At the LAK on r2SCAN geometries level, an In atom (neighbours O at 2.05, 2.10, 2.13, 2.18 and 2.28 Å; nearest metal Zn at 3.01 Å; 4.69 Å from the defect) at an O vacancy (charge +1; the missing O was bonded to 3 In and 1 Zn; nearest metals Zn at 1.8 Å, In at 2.2 Å, In at 2.4 Å, In at 2.5 Å and Zn at 3.0 Å) in InGaZnO₄ in the amorphous state (remark: a learned potential made the glass; this form is never the stable one in HSE06) shows a net s spin on the atom (in its PAW sphere) of 0.002 electrons, a net p spin on the atom (in its PAW sphere) of 0.001 electrons and a net d spin on the atom (in its PAW sphere) of 0.001 electrons.

According to r2SCAN, an In atom (neighbours O at 2.16, 2.17, 2.18, 2.20 and 2.31 Å; nearest metal Ga at 2.97 Å; 2.13 Å from the defect) at an O vacancy (charge +1; the missing O was bonded to 1 In, 1 Ga and 2 Zn; nearest metals Ga at 1.6 Å, In at 2.1 Å, Zn at 2.2 Å, Zn at 2.9 Å and Zn at 2.9 Å) in amorphous In-Ga-Zn-O (In:Ga:Zn = 5:1:6) (remark: a learned potential made the glass; it may ionize in a larger cell; this form is never the stable one in HSE06) has a net s spin on the atom (in its PAW sphere) of 0.044 electrons, a net p spin on the atom (in its PAW sphere) of 0.040 electrons and a net d spin on the atom (in its PAW sphere) of 0.013 electrons.

At the r2SCAN level, an In atom (neighbours O at 2.12, 2.15, 2.16, 2.18 and 2.25 Å; H at 2.12 Å; nearest metal In at 3.19 Å; 2.12 Å from the defect) at interstitial H (charge 0; as H on metal; nearest metals Zn at 1.7 Å, In at 2.1 Å, Zn at 3.0 Å, Zn at 3.3 Å and In at 3.4 Å) in amorphous In-Zn mixed oxide with a molar In-to-Zn ratio of 2:1 (remark: a learned potential made the glass; the structure isn't a minimum in HSE06; this form is never the stable one in HSE06) shows a net s spin on the atom (in its PAW sphere) of -0.008 electrons, a net p spin on the atom (in its PAW sphere) of 0.003 electrons and a net d spin on the atom (in its PAW sphere) of 0.015 electrons.

According to r2SCAN, a Zn atom (neighbours O at 1.97, 1.98, 2.01 and 2.01 Å; nearest metal Zn at 2.87 Å; 5.08 Å from the defect) at an O vacancy (charge +1; the missing O was bonded to 2 Ga and 1 Zn; nearest metals Ga at 1.9 Å, Zn at 2.6 Å, Ga at 2.9 Å, Zn at 3.1 Å and Zn at 3.2 Å) in amorphous In-Ga-Zn-O (In:Ga:Zn = 1:1:2) (remark: a learned potential made the glass; this form is never the stable one in HSE06) has a net s spin on the atom (in its PAW sphere) of 0.004 electrons, a net p spin on the atom (in its PAW sphere) of 0.003 electrons and a net d spin on the atom (in its PAW sphere) of 0.002 electrons.

According to LAK on r2SCAN geometries, a Ga atom (neighbours O at 1.86, 1.87, 1.96 and 2.23 Å; nearest metal Zn at 2.87 Å; 1.9 Å from the defect) with the most spin in its sphere at an O vacancy (charge +1; the missing O was bonded to 2 Ga and 1 Zn; nearest metals Zn at 1.8 Å, Ga at 1.9 Å, Ga at 2.3 Å, Zn at 2.8 Å and Ga at 3.4 Å) in amorphous Ga-Zn mixed oxide with a molar Ga-to-Zn ratio of 1:2 (remark: a learned potential made the glass; it may ionize in a larger cell; this form is never the stable one in HSE06) has a net s spin on the atom (in its PAW sphere) of 0.075 electrons, a net p spin on the atom (in its PAW sphere) of 0.070 electrons and a net d spin on the atom (in its PAW sphere) of 0.014 electrons.

According to HSE06 on r2SCAN geometries, a Ga atom (neighbours O at 1.84, 1.86, 1.86 and 1.86 Å; nearest metal Ga at 3.08 Å; 4.13 Å from the defect) at an O vacancy holding one H (charge 0; as H on metal; the missing O was bonded to 3 Ga; nearest metals Ga at 1.7 Å, Ga at 1.9 Å, Ga at 2.1 Å, Ga at 2.8 Å and Ga at 3.1 Å) in Ga₂O₃ in the amorphous state (remark: a learned potential made the glass; this form is never the stable one in HSE06) has a net s spin on the atom (in its PAW sphere) of 0.011 electrons, a net p spin on the atom (in its PAW sphere) of 0.009 electrons and a net d spin on the atom (in its PAW sphere) of 0.002 electrons.

At the r2SCAN level, an H atom (neighbours Ga at 1.57 Å (which has 3 O), Ga at 1.76 Å (4 O); nearest O at 2.29 and 2.52 Å) at an O vacancy holding one H (charge 0; as H on metal; the missing O was bonded to 3 Ga; nearest metals Ga at 1.7 Å, Ga at 1.8 Å, Ga at 2.2 Å, Ga at 3.4 Å and Ga at 3.5 Å) in amorphous In-Ga mixed oxide with a molar In-to-Ga ratio of 1:5 (remark: a learned potential made the glass; it may ionize in a larger cell; this form is never the stable one in HSE06) shows a net s spin on the atom (in its PAW sphere) of 0.004 electrons.

According to LAK on r2SCAN geometries, a Ga atom (neighbours O at 1.82, 1.83, 1.90 and 1.91 Å; nearest metal Zn at 2.70 Å; 5.14 Å from the defect) at an O vacancy (charge +1; the missing O was bonded to 1 In and 2 Zn; nearest metals In at 2.0 Å, Zn at 2.5 Å, Zn at 2.9 Å, Zn at 2.9 Å and Zn at 3.0 Å) in amorphous In-Ga-Zn-O (In:Ga:Zn = 1:3:6) (remark: a learned potential made the glass; it may ionize in a larger cell; this form is never the stable one in HSE06) has a net s spin on the atom (in its PAW sphere) of 0.003 electrons, a net p spin on the atom (in its PAW sphere) of 0.003 electrons and a net d spin on the atom (in its PAW sphere) of 0.001 electrons.